{"compound": "w-AlN", "system": "Na on the Al site, charge -2, no free-carrier scattering, 1e20 defects/cm³, averaged over directions", "method": "HSE06 (partly with r²SCAN force constants) + T-matrix and Boltzmann transport", "remark": "the same calculation in r2SCAN missed its lab check on dopants that give free carriers; the defect's scattering is probably a little low", "lattice thermal conductivity κL at 300 K for a boundary mean free path of 20 nm [W/m-K]": 27.9, "lattice thermal conductivity κL at 300 K for a boundary mean free path of 100 nm [W/m-K]": 57.8, "lattice thermal conductivity κL at 300 K for a boundary mean free path of 1000 nm [W/m-K]": 104}